DFT results

| Formula | System | Functional | Remark | E_form (q = +1, most stable site) [eV] | Formation energy E_f at the most favorable site for charge -1, with the -1 state restricted to the hydride [eV] |
|---|---|---|---|---|---|
| interstitial H in amorphous In-W oxide (In:W = 5:1) | 165-atom sample no. 6, Fermi level at the conduction band minimum, against ½H2 | DFT-r2SCAN | a learned potential made the glass; not checked against measurements | -1.10 | 0.47 |